First-principles data

r2SCAN meta-GGA predicts that HfTiCrN3 [Imm2] has a magnetic moment of 0.4 μB/atom.

DFT-LDA gives a freestanding sheet of VTiS4 [P2/m] (2-layer stack) a magnetic moment of 0.0 μB/atom.

DFT (PBEsol) gives a (001) film of MoNi (about 11 Å thick ({001} on the underlying tetragonal axes), with Nb for the outermost Mo) a magnetic moment of 0.0 μB/atom.

DFT (PBEsol) predicts that the (001) surface plane of alpha-iron (12.9 Å thick film) has a magnetic moment of 2.4 μB/atom.

DFT-LDA gives CoCu [P-6m2] a magnetic moment of 0.7 μB/atom.

BLYP predicts that the (110) surface of Fe2CoPd [P4/mmm] (7.8 Å film) has a magnetic moment of 2.0 μB/atom.

RPBE gives a slab model of the (001) surface of manganese phosphide (MnP) (film thickness ~9 Å) a magnetic moment of 0.9 μB/atom.

rev-vdW-DF2 gives VFe2Se4 [C2/m] a magnetic moment of 0.9 μB/atom.

DFT (PBE) predicts that the (111) surface plane of cobalt (Co) [Fm-3m] (10.2 Å thick film) has a magnetic moment of 1.7 μB/atom.

DFT (PBEsol) gives the (110) surface plane of Ni2CoFe [Pmmm] (4.0 Å thick film) a magnetic moment of 1.5 μB/atom.

DFT (PBEsol) predicts that the (11-20) surface plane of CrTiSb2 [P-3m1] (6.1 Å thick film) has a magnetic moment of 0.8 μB/atom.

Experimentally, FeB (Pnma) has a saturation moment per atom of 0.56 μB (FeB type, bulk magnetic measurements). DFT (PBEsol) gives FeB [Pnma] a magnetic moment of 0.6 μB/atom.

LAK predicts that VEuSe4 [I41/amd] has a magnetic moment of 1.0 μB/atom.

DFT (PBEsol) predicts that the (0001) surface plane of hexagonal gadolinium oxide (17.5 Å thick film) has a magnetic moment of 2.8 μB/atom.

DFT-LDA gives a sheet of CrPSe4 [C2/m] (1 layer) a magnetic moment of 0.5 μB/atom.

DFT (PBE) gives the (10-10) surface plane of Ni2Pd [P-3m1] (11.4 Å thick film) a magnetic moment of 0.6 μB/atom.